Simulation summary

r²SCAN+rVV10 gives CsBa2SnS4Cl (I4/mcm) a net moment of 0.00 μB per atom.

r²SCAN+rVV10 gives USnTe (No. 129) a net moment of 0.00 μB per atom.

HSE06+D3 predicts that NOCl (No. 62) has a net moment of 0.00 μB per atom.

DFT (r2SCAN) predicts that Li2MgGa3 (No. 141) has a net moment of 0.00 μB per atom.

DFT-PBE gives CsI3 (R-3m) a net moment of 0.00 μB per atom.

r²SCAN+rVV10 gives Ca2H3I (No. 164) a net moment of 0.00 μB per atom.

DFT (r2SCAN) predicts that AuScO2 (No. 166) has a net moment of 0.00 μB per atom.

DFT (r2SCAN) gives Na4Mg3Te (No. 150) a net moment of 0.00 μB per atom.

DFT-PBEsol predicts that SrZn4Al (No. 65) has a net moment of 0.00 μB per atom.

DFT (r2SCAN) predicts that BaCuSb (P63/mmc) has a net moment of 0.00 μB per atom.

DFT (r2SCAN) gives Rb3LuF6 (No. 14) a net moment of 0.00 μB per atom.

r²SCAN+U+rVV10 gives Cr2O3 (R-3c) a net moment of 0.00 μB per atom.

r²SCAN+rVV10 gives laurionite-type Ba(OH)I a net moment of 0.00 μB per atom.

r²SCAN+rVV10 predicts that AgCuSb2S4 (Pmn21) has a net moment of 0.00 μB per atom.

r²SCAN+rVV10 predicts that TlSb (No. 221) has a net moment of 0.00 μB per atom.

DFT (r2SCAN) predicts that SrIn4P (No. 63) has a net moment of 0.00 μB per atom.

DFT (r2SCAN) gives BiCl3 (No. 176) a net moment of 0.00 μB per atom.

r²SCAN+rVV10 gives Sn2GeBr6 (No. 166) a net moment of 0.00 μB per atom.

DFT-PBEsol gives KNaSn2O3 (Cm) a net moment of 0.00 μB per atom.

DFT-PBEsol gives SrIr2SiP (I4mm) a net moment of 0.00 μB per atom.

DFT (r2SCAN) predicts that LiBiMgO4 (No. 74) has a net moment of 0.00 μB per atom.

DFT (r2SCAN) gives Na2BeSi2O6 (No. 121) a net moment of 0.00 μB per atom.

DFT (r2SCAN) gives NaSrNi2N2 (No. 115) a net moment of 0.00 μB per atom.

DFT (r2SCAN) predicts that SrTc2P2 (I4/mmm) has a net moment of 0.17 μB per atom.